Simulation summary

- aqueous oxidation of the Ge-Ge bond of Ge(OGeH3)3-GeH3 (a cluster model of germanium under its native oxide) by peracetic acid, 3 additional explicit water molecules, 1 M etchant, stepwise oxidation: LC-ωPBE-D3(BJ)/SMD//B3LYP-D4 (remark: this method missed its lab check; B3LYP-D4 and ωB97M-V disagree, so the saddle may be misplaced; ωB97M-V's barriers for Ge and SiGe are far above those from measured etch rates) ΔG‡(25 °C, largest rise from reactants or any earlier minimum) 127.4 kJ mol⁻¹, base-10 logarithm of the per-bond Eyring rate in s⁻¹ at 25 °C and an etchant concentration of 1 mol L⁻¹ -9.5